Simulation summary

| compound | space group | system | method | remark | photoluminescence linewidth at 0 K for recombination of a conduction-band electron with the defect in charge state 0 [eV] | PL band width W(0 K) for hole capture by the -1 state [eV] |
|---|---|---|---|---|---|---|
| diamond cubic Si | Fd3̄m | technetium at an interstitial site (Tcᵢ), total spin moment of 1 μB in the 0 charge state and 2 μB in the -1 charge state | DD-r²SCAN | such values missed their lab check | 0.05 | 0.05 |